Simulation summary

According to rev-vdW-DF2 + harmonic transition-state theory, N diffusion toward the bulk at the Al-terminated Al3Ta(110) surface (1.4 N atoms/nm², from its most stable site on the surface to that up to 2.15 Å deep) (remark: not checked against measurements; a lower route may have been missed) has a base-10 logarithm of the rate constant in s⁻¹ at 200 °C of -5.5, a base-10 logarithm of the rate constant in s⁻¹ at 300 °C of -2.3 and a base-10 logarithm of the rate constant in s⁻¹ at 400 °C of 0.0.

At the r2SCAN+rVV10 + harmonic transition-state theory on rescaled rev-vdW-DF2 geometries and vibrations level, outward hopping of atomic H at the Mo(110) facet (the most weakly bound atom of an adsorbed layer of 14.3 H atoms/nm² (8 per cell), with the others left on the surface, from its most stable site 2.15 to 4.3 Å deep to that up to 2.15 Å deep, no tunneling) (remark: not checked against measurements) shows a base-10 logarithm of the rate constant in s⁻¹ at 200 °C of 10.1, a base-10 logarithm of the rate constant in s⁻¹ at 300 °C of 10.7 and a base-10 logarithm of the rate constant in s⁻¹ at 400 °C of 11.1.

According to RPBE + harmonic transition-state theory on rescaled rev-vdW-DF2 geometries and vibrations, outward hopping of atomic N at the Rh(111) facet (the most weakly bound atom of an adsorbed layer of 10.6 N atoms/nm² (6 per cell), with the others left on the surface, from its most stable site 2.15 to 4.3 Å deep to that up to 2.15 Å deep) (remark: not checked against measurements) has a base-10 logarithm of the rate constant in s⁻¹ at 200 °C of 2.8, a base-10 logarithm of the rate constant in s⁻¹ at 300 °C of 4.6 and a base-10 logarithm of the rate constant in s⁻¹ at 400 °C of 5.8.

At the transition-state theory on ωB97M(2)//PBE0-D3(BJ) with Lindemann falloff level, the gas-phase reaction Al(iPr-amd)(CH3)2 → Al(CH3CH(CH3)NC(CH2)NCH(CH3)CH3)(CH3) + CH4 (iPr-amd: N,N'-diisopropylacetamidinate) (remark: the same calculation in ωB97M-V missed its lab check on main-group rates) shows a log10 of the rate coefficient in s⁻¹ at 300 °C with N2 as bath gas at 100 Pa of -12.2.